Calculated properties

| Compound | Symmetry | System | observed | Functional | Remark | Result |
|---|---|---|---|---|---|---|
| AlInO<sub>3</sub> | #194 | (10-10) facet, film 11.3 angstroms in thickness | - | PET-OMAD-S+D3(BJ) (machine-learned potential) | - | surface energy γ 1.48 J/m² |
| NaLiNb<sub>2</sub>O<sub>6</sub> | #146 | - | - | GGA-PBEsol | - | theoretical density 4.565 g/cm3; average nearest-neighbor distance 1.957 Å; mean interatomic distance between lithium and its 6 nearest neighbouring atoms 2.205 Å; mean interatomic distance between sodium and its 6 nearest neighbouring atoms 2.400 Å |
| Sr5CdO6 | Pmmm | - | - | GGA-PBEsol | - | volume 16.2 Å^3/atom |
| Si<sub>2</sub>N<sub>2</sub>O | - | slab model of the (110) surface, slab thickness of about 9 Å | - | GGA-PBEsol | - | VBM depth below vacuum 6.74 eV |
| Sn<sub>3</sub>S<sub>2</sub>Se<sub>4</sub> | #164 | chlorine incorporated on the selenium sublattice (site 1 of 2), 1 out of 16 | - | r2SCAN+D3(BJ) | - | energy of substitution -0.64 eV |
| SnC | #156 | nitrogen incorporated on the carbon sublattice (site 1 of 3), with 8.33% nitrogen | - | GGA-PBEsol | - | DOS near E<sub>F</sub> (about ±0.4 eV) 0.146 states/eV per atom |
| L10 CuNi | #123 | - | - | r²SCAN | - | B<sub>0</sub> 198 GPa |
| CrZrN<sub>2</sub> | #123 | - | - | GGA-PBEsol | - | volume 10.5 Å^3/atom |
| YLuGe<sub>2</sub>O<sub>7</sub> | #5 | - | - | GGA-PBEsol | doubtful | hole effective mass m<sub>h</sub>* harmonically averaged over directions 2.249 m_e |
| Zr2Co2BiSb | R3m | Sn substituting for Bi, 1 in 4 | - | GGA-PBE | - | unit-cell edge length a 4.342 Å; lattice constant c 21.38 Å; average distance from the dopant site to its 4 nearest neighbors 2.673 Å; relative variation of the volume per atom -0.440 % |
| Fe<sub>2</sub>CoPt<sub>2</sub>Ni<sub>3</sub> | #12 | - | - | AM05 | - | DOS near E<sub>F</sub> (about ±0.4 eV) 0.953 states/eV per atom; spin polarisation in the vicinity of the Fermi level -56.33 %; largest local magnetic moment (spin contribution) 2.910 μ_B |
| TiWO<sub>5</sub> | #31 | (100) facet, film 5.7 angstroms in thickness | - | GGA-PBEsol | - | E<sub>vac</sub> − E<sub>CBM</sub> 5.40 eV |
| Li2SnN2 | P-3m1 | neutral Sn vacancy, 45-atom cell, from the pure elements | - | r²SCAN | doubtful: it includes the strain energy of another functional's geometry | ΔE<sub>f</sub> 7.06 eV |
| MnSe | #166 | - | MnSe (NaCl type, Fm-3m): band gap = 2.5 eV | DFT-LDA | - | calculated max. energy gap near E<sub>F</sub> 0.704 eV; calculated occupied-unoccupied gap 0.704 eV |
| ZnGeHfSnO<sub>6</sub> | #146 | - | - | r²SCAN | doubtful: it includes the strain energy of another functional's geometry | formation energy referenced to the R3 phases of ZnGeSn<sub>2</sub>O<sub>6</sub> and ZnGeHf<sub>2</sub>O<sub>6</sub> 3.244 meV atom⁻¹ |
| GaAlSb<sub>2</sub> | #160 | silicon incorporated on the gallium sublattice, 1 out of 7 | - | PET-OMat-S (machine-learned potential) | - | energy of substitution 1.00 eV |
| galena (PbS) | Fm-3m | (001) surface, 9.0 Å film | PbS (Fm-3m): electron affinity = 4.6 eV (300 K) | GGA-PBE | - | E<sub>vac</sub> − E<sub>CBM</sub> 3.52 eV |
| GeSb<sub>2</sub>SeTe<sub>3</sub> | - | neutral vacant tellurium site (next to 3 Ge and 3 Sb) in a sheet, supercell size: 28 atoms | - | WC | - | calculated max. energy gap near E<sub>F</sub> 0.370 eV; calculated occupied-unoccupied gap 0.370 eV |
| InAlN<sub>2</sub> | #122 | (110) facet, film 6.6 angstroms in thickness | - | GGA-PBEsol | - | VBM depth below vacuum 5.32 eV |
| CoNiB<sub>2</sub> | #12 | (100) facet, film 10.8 angstroms in thickness | - | PW91 | - | DOS near E<sub>F</sub> (about ±0.2 eV) 0.555 states/eV per atom |
| Ga<sub>3</sub>P<sub>2</sub>As | #156 | - | - | PET-MAD-S 1.6 (machine-learned potential) | - | formation energy from the elements -0.49 eV/atom |
| Bi<sub>3</sub>SbSeTe<sub>5</sub> | #1 | lead incorporated on the antimony sublattice, 1 out of 4 | - | rVV10 | - | energy of substitution -0.15 eV |
| Hg<sub>2</sub>SeS | #115 | - | - | PET-MAD-S 1.6 (machine-learned potential) | - | B<sub>0</sub> 50 GPa |
| NbMoSe<sub>4</sub> | - | 2D form | - | r²SCAN | - | electron work function 5.65 eV |
| GeCr<sub>2</sub>SiTe<sub>6</sub> | #146 | 2D form, layer count 2 | - | PBE+D3(BJ) | - | largest local magnetic moment (spin contribution) 2.974 μ_B |
| W<sub>3</sub>Ge<sub>2</sub>Si<sub>4</sub> | #12 | - | - | r2SCAN+SOC | doubtful | DOS near E<sub>F</sub> (about ±0.2 eV) 0.094 states/eV per atom |
| Bi2Br3I3 | Cm | sheet, 1 layer | - | r2SCAN+rVV10 | doubtful: it includes the strain energy of another functional's geometry | formation energy from the elements -0.86 eV/atom |
| Pd<sub>12</sub>Zr<sub>2</sub>GeSi<sub>3</sub> | #174 | - | - | PET-OMAD-S (machine-learned potential) | - | Hill-averaged shear modulus G<sub>H</sub> 39.58 GPa; polycrystalline Young's modulus (Hill) 110.7 GPa; elastic stiffness coefficient c<sub>11</sub> 243.8 GPa; elastic stiffness coefficient c<sub>12</sub> 172.8 GPa; elastic stiffness coefficient c<sub>13</sub> 154.3 GPa; elastic stiffness coefficient c<sub>33</sub> 203.4 GPa |
| 9R-ZnS | - | (11-20) facet, film 5.6 angstroms in thickness | - | DFT-LDA | - | surface energy γ 0.66 J/m² |
| TiTaSi<sub>4</sub> | #38 | - | - | DFT-LDA | - | DOS near E<sub>F</sub> (about ±0.4 eV) 0.412 states/eV per atom |
| In<sub>8</sub>Se<sub>4</sub>Te<sub>3</sub>S | - | 2D form | - | PET-OMat-S (machine-learned potential) | - | formation energy from the elements -0.45 eV/atom |
| NbHfSe<sub>2</sub>Te<sub>2</sub> | #10 | 2D form, 1 monolayer | - | DFT-LDA | - | DOS near E<sub>F</sub> (about ±0.2 eV) 0.547 states/eV per atom |